First-principles data

r2SCAN meta-GGA gives Au6In5Bi [R32] a density of states within about 0.4 eV of the Fermi energy of 0.348 states/eV per atom.
r2SCAN meta-GGA predicts that a neutral La-on-Pd antisite (site 3 of 3) in La2PtPd5 [Pbam] (32-atom cell) has a mean radial displacement of the defect's first coordination shell (positive outward) of 0.128 angstrom and a maximum change in position of a host atom of 0.649 angstrom.
r2SCAN meta-GGA predicts that the neutral oxygen vacancy (VO) (site 1 of 4) in sigma-Ni2P2O7 [P2_1/c] (calculated in a cell of 44 atoms) (remark: not the ground state) has a total spin moment m_s of the cell of 16 Bohr magnetons and a maximum local spin moment of 1.732 Bohr magnetons.
DFT (PBEsol) gives SrSnS2(010) surface [P2_1/m] (slab thickness = 10.4 Å) an electron affinity χ of 3.27 eV.
AM05 predicts that NaLiB2C2 [Pmm2] has a mean atomic volume of 8.7 Å³ per atom.
HSE06 hybrid DFT gives double perovskite La2NiPtO6(010) surface (slab thickness = 11.3 Å) an electron affinity χ of 4.88 eV.
r2SCAN meta-GGA gives neutral interstitial hydrogen (H_i) in Ag4CuIn [Cm] (calculated in a cell of 36 atoms) a maximum change in position of a host atom of 0.167 angstrom.
TASK predicts that NaTlS3 [Cm] has a calculated widest band gap in the vicinity of the Fermi level of 1.799 eV and a calculated gap between the highest occupied and lowest unoccupied levels of 1.799 eV.